First-principles data

| Formula | Space group | Case | Functional | Remark | net magnetic moment μ [μ_B/atom] |
|---|---|---|---|---|---|
| CrWSi4C6 | #156 | biaxially strained by +1.6% in the (0001) plane | r2SCAN | - | 0.17 |
| Ag2NiCo | #187 | - | r2SCAN | doubtful: two programs disagree under PBEsol | 0.58 |
| Sb2RuFeO6 | #8 | uniaxial [100] strain of -4.5%, laterally clamped | r2SCAN | - | 0.60 |
| MnCrO2F2 | #65 | - | r2SCAN | - | 1.17 |
| PtCoFe | #194 | - | AM05 | - | 1.62 |
| PtCo2FeN | #123 | - | TPSS | - | 1.26 |
| FeMn2As | #216 | ε_[111] = +0.5%, uniaxial | r2SCAN | doubtful | 0.75 |
| SnNiMn | #194 | - | LDA | - | 0.98 |
| SbMnSe5 | P21/m | - | HSE06 | - | 0.46 |
| Ba3HfMn2O9 | P-3m1 | +3% shear strain between [0001] and [11-20] | PBEsol | - | 0.00 |
| MnPtHf | #107 | - | HSE06 | - | 0.00 |
| GaMnNbC | #187 | - | TM | - | 0.30 |